Calculated properties

PET-MAD gives BaHf6N9 (R-3) (temperature: 1200) a maximum minus minimum axial CTE (300–1200 K, uMLIP MD) of 3.2 ppm/°C.
DFT-r2SCAN gives Sc5N4 (R-3m) a theoretical E_gap of 0.00 eV.
G0W0 with spin-orbit coupling gives Zn2In4Se7S (R3m) a theoretical E_gap of 1.26 eV.
r2SCAN+D4 predicts that CuPtTe (P-3m1) has a magnetization M of 0.00 μB/atom.
r2SCAN+rVV10 predicts that SrZnAs2 (P21/m) has a magnetization M of 0.00 μB/atom.
the study of a defect (r2SCAN, along one configuration coordinate) predicts that Al_{Ti} in Pb3LaRhTi3O12 (R3) has a Huang–Rhys parameter S of the defect center of 6.8.
DFT-HSE06 gives Ag3Ga2(AsO4)3 (Ia-3d) a theoretical minimum direct band gap of 2.45 eV and a bandgap calculated with spin–orbit coupling (SOC) of 2.36 eV.
DFT-r2SCAN gives MgZr2Nb2Al5 (R-3m) a ΔE_f of -0.41 eV atom⁻¹.
DFT-r2SCAN predicts that Ni3IrN (Pm-3m) (remark: the magnetic order is undecided) has a magnetization M of 0.04 μB/atom.
DFT-r2SCAN predicts that Y8Rh3Pd21 (Fm-3m) has a shear modulus of 58 GPa and an elastic modulus of 154 GPa.
PBE0 gives Na2Ca11Mg21Pt2O36 (Cm) a theoretical E_gap of 2.73 eV.
DFT-r2SCAN predicts that the (10-17) surface of ScTi2Tc4 (R-3m) has a work function Φ of 4.47 eV.
r2SCAN+rVV10 predicts that KAg2VO4 (C2/c) has a magnetization M of 0.00 μB/atom.
DFT-r2SCAN gives GaTi2CO2 (R-3m) a magnetization M of 0.00 μB/atom.
DFT-HSE06 predicts that LuZnGaO4 (P2/m) has a ΔE_f of -2.45 eV atom⁻¹.
DFT-r2SCAN gives Ni28Pt4Ge30BAs (P1) a ρ_calc of 8.95 g cm⁻³, a formation energy with respect to competing phases of 27 meV atom⁻¹, a crystal binding energy relative to isolated atoms of 4.62 eV atom⁻¹ and a DOS at E_F of 0.30 per eV per atom.
DFT-r2SCAN predicts that Ti3H (P-3m1) has a ΔE_f of -0.15 eV atom⁻¹.
DFT-r2SCAN gives the (107) Ti2Au surface (I4/mmm) a γ_surf of 1.93 J m-2.
r2SCAN+rVV10 predicts that RbTaNb2O8 (Cmmm) has a theoretical E_gap of 2.04 eV.
DFT-r2SCAN predicts that K2BiCu4O8 (P2/c) has a V/N of 14.3 Å³ per atom.
DFT-r2SCAN predicts that MgTaN2 (I41/amd) has a ρ_calc of 9.53 g cm⁻³, a formation energy with respect to competing phases of 72 meV atom⁻¹, a crystal binding energy relative to isolated atoms of 6.10 eV atom⁻¹ and a DOS at E_F of 0.20 per eV per atom.
DFT-r2SCAN predicts that Cs3AlO3 (C2/m) has a V/N of 22.8 Å³ per atom.
DFT-HSE06 predicts that Cu2ThSe3 (Cmcm) has a theoretical E_gap of 0.87 eV.
r2SCAN+rVV10 gives Na2BiScTe4 (P2/m) a theoretical minimum direct band gap of 1.79 eV.